{"formula": "zincblende indium(III) phosphide", "sg": "No. 216", "case": "pair made of magnesium on the indium site and a hydrogen interstitial defect, C3v-symmetric defect, net charge 0", "xc": "r2SCAN meta-GGA", "remark": "the cell may be too small", "defect bond length d_H-P from a single-k-point calculation in the 64-site supercell [Å]": 1.410, "defect bond length d_Mg-H from a single-k-point calculation in the 64-site supercell [Å]": 2.050, "net spin magnetic moment [μB]": 0}